With LDA, we obtain for Fe3C2 [Pnma] a magnetic moment of 0.7 μB per atom.
With LAK, we obtain for Fe2CoNi [Pmmm] (under uniaxial strain of +1% in the [010] direction, other dimensions fixed) a magnetic moment of 2.0 μB per atom.